According to r²SCAN and r²SCAN+rVV10, AgCuAl2Te4 in I-42m has a refractive indices for light polarised (across c) of 2.835 and a refractive indices for light polarised (along c) of 2.904.
According to r²SCAN, InTaF$_6$ in P1, #1 has a refractive indices for light polarised (at θ = 40° from z and φ = −129° from x) of 1.630, a refractive indices for light polarised (at θ = 88° from z and φ = 139° from x) of 1.632 and a refractive indices for light polarised (at θ = 50° from z and φ = 48° from x) of 1.660.
At the r²SCAN and r²SCAN+rVV10 level, KZnSb in P-6m2, #187 shows a refractive indices for light polarised (across c) of 3.424 and a refractive indices for light polarised (along c) of 2.049.
At the r²SCAN level, BiGa$_2$OF$_7$ in Imm2, #44 shows a refractive indices for light polarised (along a) of 1.584, a refractive indices for light polarised (along b) of 1.629 and a refractive indices for light polarised (along c) of 1.622.
At the r²SCAN level, MoTeSe in R3m shows a refractive indices for light polarised (across c) of 4.236 and a refractive indices for light polarised (along c) of 2.801.
According to r²SCAN, monoclinic InPS2Se2 in C2 has a refractive indices for light polarised (at θ = 57° from z and φ = 0° from x) of 2.400, a refractive indices for light polarised (at θ = 33° from z and φ = 180° from x) of 2.443 and a refractive indices for light polarised (along b) of 2.473.
According to r²SCAN, Lu$_3$TaO$_7$ in C222$_1$, #20 has a refractive indices for light polarised (along a) of 2.082, a refractive indices for light polarised (along b) of 2.090 and a refractive indices for light polarised (along c) of 2.037.
At the r²SCAN level, alpha-uranium oxytetrafluoride shows a refractive indices for light polarised (across c) of 1.616 and a refractive indices for light polarised (along c) of 1.579.
At the r²SCAN level, LaNb$_3$O$_9$ in C2, #5 shows a refractive indices for light polarised (along b) of 2.266, a refractive indices for light polarised (at θ = 20° from z and φ = 0° from x) of 2.294 and a refractive indices for light polarised (at θ = 70° from z and φ = 180° from x) of 2.323.
According to r²SCAN and r²SCAN+rVV10, ordered CdSe$_{0.2}$S$_{0.8}$ in R3m, #160 has a refractive indices for light polarised (across c) of 2.391 and a refractive indices for light polarised (along c) of 2.384.
At the r²SCAN level, Ba$_2$OS in Pmn2$_1$, #31 shows a refractive indices for light polarised (along a) of 2.060, a refractive indices for light polarised (along b) of 2.072 and a refractive indices for light polarised (along c) of 2.070.
At the r²SCAN level, LiSrB$_3$S$_6$ in Cc, #9 shows a refractive indices for light polarised (at θ = 14° from z and φ = 180° from x) of 1.765, a refractive indices for light polarised (along b) of 2.128 and a refractive indices for light polarised (at θ = 76° from z and φ = 0° from x) of 2.136.
At the r²SCAN level, C$_2$H$_6$N$_4$O$_4$PRb in Fdd2, #43 shows a refractive indices for light polarised (along a) of 1.591, a refractive indices for light polarised (along b) of 1.657 and a refractive indices for light polarised (along c) of 1.537.
At the r²SCAN level, hexagonal BaHfO9Si3 in P-6c2 shows a refractive indices for light polarised (across c) of 1.677 and a refractive indices for light polarised (along c) of 1.680.
According to r²SCAN, LaBi5O9 in Cm has a refractive indices for light polarised (at θ = 84° from z and φ = 0° from x) of 2.330, a refractive indices for light polarised (at θ = 6° from z and φ = 180° from x) of 2.385 and a refractive indices for light polarised (along b) of 2.424.
At the r²SCAN level, SrAg$_2$SiSeS$_3$ in P1, #1 shows a refractive indices for light polarised (at θ = 55° from z and φ = −32° from x) of 2.314, a refractive indices for light polarised (at θ = 35° from z and φ = 150° from x) of 2.467 and a refractive indices for light polarised (at θ = 89° from z and φ = 58° from x) of 2.537.